DFT results

| compound | symmetry | case | measured | functional | result |
|---|---|---|---|---|---|
| monoclinic AlBaO6TiY | Pc, no. 7 | - | - | r²SCAN | density ρ 5.61 g/cm^3; formation energy ΔE_cp relative to the most competing phases 60 meV per atom; E_coh 6.61 eV/atom |
| Cu6Mn2S5 | Cc | - | - | r²SCAN | density ρ 5.02 g/cm^3; formation energy ΔE_cp relative to the most competing phases 28 meV per atom; E_coh 3.90 eV/atom |
| cubic CmO2 | Fm-3m, no. 225 | - | - | r²SCAN | density ρ 11.64 g/cm^3; formation energy ΔE_cp relative to the most competing phases -11 meV per atom; E_coh 6.18 eV/atom; density of states at the Fermi level 0.64 per eV per atom |
| rhombohedral GaGeLiO6Ti | R3, no. 146 | - | - | GGA-PBEsol | density ρ 5.04 g/cm^3; formation energy ΔE_cp relative to the most competing phases 50 meV per atom |
| cubic AgMg2Rh | Fm-3m, no. 225 | - | - | GGA-PBEsol | density ρ 6.78 g/cm^3; density of states at the Fermi level 0.39 per eV per atom |
| tetragonal Au9Ho5Rh | I4mm, no. 107 | - | - | r²SCAN | density ρ 14.84 g/cm^3; formation energy ΔE_cp relative to the most competing phases 34 meV per atom; density of states at the Fermi level 0.35 per eV per atom |
| tetragonal Nb6PbTaZr2 | P4/mmm, no. 123 | no spin | - | r²SCAN | density ρ 9.42 g/cm^3; E_coh 6.06 eV/atom; density of states at the Fermi level 1.261 per eV per atom |
| FeBe3B2 | Imm2 | - | - | r²SCAN | density ρ 4.23 g/cm^3 |
| hexagonal Cd2CuLa6 | P-62m, no. 189 | - | - | GGA-PBEsol | density ρ 7.11 g/cm^3; formation energy ΔE_cp relative to the most competing phases 10 meV per atom; density of states at the Fermi level 1.05 per eV per atom |
| orthorhombic Al2Ca2Ge2Sr | Immm, no. 71 | - | - | r²SCAN | density ρ 3.36 g/cm^3; formation energy ΔE_cp relative to the most competing phases -9 meV per atom; E_coh 3.60 eV/atom; density of states at the Fermi level 0.25 per eV per atom |
| rhombohedral Bi2PtTe4 | R-3m, no. 166 | - | - | r2SCAN+D4 | density ρ 8.85 g/cm^3; formation energy ΔE_cp relative to the most competing phases 157 meV per atom; density of states at the Fermi level 0.609 per eV per atom |
| hexagonal CaAl2O4 (calcium monoaluminate) | P6_3mc, no. 186 | - | CaAl2O4 (monoclinic, P21/c): density 2.98 g/cm³ (298 K) | r²SCAN | density ρ 2.00 g/cm^3; formation energy ΔE_cp relative to the most competing phases 186 meV per atom; E_coh 6.09 eV/atom |
| orthorhombic Cu2Se (dicopper selenide) | Pca2_1, no. 29 | - | Cu2Se (phase not stated): density 6.84 g/cm³ (294 K), cohesive energy 3.34 eV per atom (heats of formation) | r2SCAN+rVV10 | density ρ 7.01 g/cm^3; formation energy ΔE_cp relative to the most competing phases 28 meV per atom; E_coh 3.78 eV/atom |
| rhombohedral Al3Na | R-3m, no. 166 | - | - | r²SCAN | density ρ 2.14 g/cm^3; E_coh 2.92 eV/atom; density of states at the Fermi level 0.354 per eV per atom |
| orthorhombic InZn3 | Cmcm, no. 63 | - | - | r2SCAN+rVV10 | density ρ 7.47 g/cm^3; formation energy ΔE_cp relative to the most competing phases 74 meV per atom; E_coh 1.85 eV/atom; density of states at the Fermi level 0.25 per eV per atom |
| orthorhombic AlAuPr | Pnma, no. 62 | - | - | r²SCAN | density ρ 8.94 g/cm^3; formation energy ΔE_cp relative to the most competing phases -6 meV per atom; density of states at the Fermi level 0.75 per eV per atom |